Simulation summary

(110)-oriented molybdenum with 10.7 × 10¹⁴ bromine atoms/cm² added to its bare surface, recoil ejection of Br from the surface, outermost Br atom with 1 Br-Mo bond to the surface, recoil along the outward surface normal, 0.84 nm² cell, 0 K | r2SCAN molecular dynamics (remark: not checked against measurements) | outward kinetic energy left to the Br once it has escaped (estimated after a recoil of 3.793 eV) 1.35 eV